Calculated properties

Compound & Symmetry & System & Method & Mean in-plane tensile surface stress [N/m] \\
\hline
SnGaPt₂ & P2₁/m, monoclinic & (011) facet, Sn termination above Pt & r²SCAN & 2.3 \\
Sc4SeS3 & Cmmm & (201) surface, ending in Sc over Sc2SeS3 & r²SCAN & 2.2 \\